Crystal	System	Theory	Remark	Result
the aqueous cleavage of the Si-Sb bond of SiH2(OH)-SbH2 (a cluster model of antimony-doped silicon) by HF	3 further explicit waters, etchant at 1 mol/L, associative path	LC-ωPBE-D3(BJ)/SMD//B3LYP-D4	this method missed its lab check	Gibbs energy barrier at 25 °C (largest rise from the reactants or any minimum reached first) 55.1 kJ/mol; log10 of the Eyring rate per bond in s⁻¹ (25 °C, 1 mol/L of etchant) 3.1
aqueous-phase scission of the germanium–oxygen bond in Ge(OH)F2-OGe(OH)3 (a molecular model for GeO2) by H3PO4	3 extra explicit H2O, [etchant] = 1 M, associative pathway	PBE0-D3(BJ)/SMD//B3LYP-D4	this method missed its lab check	Gibbs energy barrier at 25 °C (largest rise from the reactants or any minimum reached first, even off the path) 30.7 kJ/mol; log10 of the Eyring rate per bond in s⁻¹ (25 °C, 1 mol/L of etchant) 7.4